Within WC, the (110) surface of W5Ag2 (C2/m) (8.7 Å film) is found to have an average DOS within approximately ±0.2 eV of the Fermi level of 0.719 states/eV per atom.